DFT results

* elementary step *N2H4 → 2 *NH2 on Ir(211) in the presence of 9.1 preadsorbed NH species per nm², surface cell area 1.09 nm²: rev-vdW-DF2 (remark: not checked against measurements; the layer rearranges into a higher form than its reference, and a lower one may exist) Δ_rE for separately adsorbed species -0.97 eV